DFT results

Crystal & Symmetry & Case & Functional & Remark & VBM depth below vacuum [eV] & measured \\
\hline
GeSi$_{3}$ (11$\bar{2}$0) surface & #160 & 11.6 Å layer with hydrogen surface passivation & r2SCAN & - & 4.70 & - \\
PbCdTe2 & R3m & sheet, 1 layer & r²SCAN+D3(BJ) & doubtful & 5.61 & - \\
SnO & #31 & free-standing 2D crystal, 4L & LDA & - & 5.19 & SnO (P4/nmm): ionisation energy = 4.65 eV (film, p-type, measured in air, photoelectron spectroscopy in air) \\
cubic LiI (110) surface & - & film thickness 8.4 Å & PBEsol & - & 5.85 & LiI (Fm-3m): ionisation energy = 7.3 eV (photoemission threshold) \\
AlGaO$_{3}$ (10$\bar{1}$1) surface & #148 & film thickness 12.1 Å & HSE06@PBE & - & 8.43 & - \\
Pb$_{2}$SSe (11$\bar{2}$0) surface & #166 & film thickness 8.6 Å & PBE & - & 4.75 & - \\
wurtzite GaN (10$\bar{1}$0) surface & #186 & film thickness 11.2 Å & r2SCAN & - & 5.89 & GaN (P63mc): ionisation energy = 7.5 eV (p-type; sum of electron affinity and band gap) \\
hexagonal ZnTe (10$\bar{1}$0) surface & #186 & film thickness 15.1 Å & PBE & - & 5.19 & ZnTe (phase not stated): ionisation energy = 5.76 eV (photothreshold) \\
Ga$_{2}$TeSe & #160 & free-standing 2D crystal, 2L & PBE+D3(BJ) & doubtful & 4.79 & - \\
SnSi$_{2}$Ge$_{3}$ (100) surface & #119 & 8.2 Å layer with hydrogen surface passivation & PBE & - & 4.41 & - \\
chromatite (CrCaO$_{4}$) & - & (110) slab, film thickness 10.4 Å & r²SCAN+rVV10 & doubtful & 7.76 & - \\
gamma-Y2Si2O7 & P21/c & (010) surface, 16.2 Å film & AM05 & - & 6.20 & - \\
NbYBa$_{2}$O$_{6}$ (110) surface & #225 & film thickness 11.9 Å & WC & - & 5.02 & - \\
Bi1 Ge1 Sb1 Te4 & - & sheet & SCAN & doubtful & 4.66 & - \\
SiGe (11$\bar{2}$0) surface & #166 & 5.9 Å layer with hydrogen surface passivation & PBE & - & 4.76 & - \\
WTe$_{2}$ & - & free-standing 2D crystal & PBEsol & - & 4.75 & - \\
ScInN2 & P4/mmm & (110) surface, 9.1 Å film & PBEsol & - & 3.87 & - \\
Pb$_{2}$Si$_{3}$C$_{5}$ (100) surface & #5 & film thickness 15.0 Å & LDA & - & 4.36 & - \\
Sc2InAlN4 & R-3m & (11-20) surface, 6.3 Å film & PBE0 & - & 5.06 & - \\
PtSnZr$_{2}$S$_{8}$ & #12 & free-standing 2D crystal, 1-layer & SCAN & - & 6.71 & - \\
Al$_{4}$GaAs$_{5}$ (100) surface & #44 & film thickness 6.0 Å & HSE06@PBE & - & 5.68 & - \\
Ga$_{2}$InAs$_{3}$ (100) surface & #44 & film thickness 8.1 Å & PBE & - & 4.90 & - \\
chalcopyrite InCuS$_{2}$ (110) surface & #122 & film thickness 9.9 Å & PBEsol & - & 4.99 & InCuS2 (I-42d): ionisation energy = 5.05 eV \\
InOCl & #59 & free-standing 2D crystal, 1-layer & PBE+D3(BJ) & - & 7.68 & - \\
KRbCl$_{2}$ (110) surface & #123 & film thickness 16.4 Å & PBE & - & 6.06 & - \\
Sb$_{2}$Se$_{3}$ & - & free-standing 2D crystal & PBEsol+D3(BJ) & - & 5.50 & - \\
SrS & - & (110) surface slab, thickness ~8 Å, Ba replacing the outermost Sr atoms & SCAN & - & 3.70 & - \\
2H-SnS$_{2}$ & #164 & free-standing 2D crystal, 1-layer & PBE0@PBE & - & 7.68 & SnS2 (P-3m1): ionisation energy = 6.44 eV (single crystal, 300 K, slight surface contamination, possible band bending, XPS) \\
ZnCd$_{2}$MgS$_{4}$ (11$\bar{2}$0) surface & #156 & film thickness 8.0 Å & PBEsol & - & 6.15 & - \\
HgAs$_{2}$O$_{6}$ (11$\bar{2}$0) surface & #162 & film thickness 7.4 Å & PBE & - & 7.14 & - \\
Al$_{2}$O$_{3}$ (11$\bar{2}$0) surface & #160 & film thickness 4.5 Å & HSE06@PBE & - & 7.75 & - \\
PtPdSe$_{2}$S$_{2}$ & - & free-standing 2D crystal & r2SCAN & - & 5.49 & - \\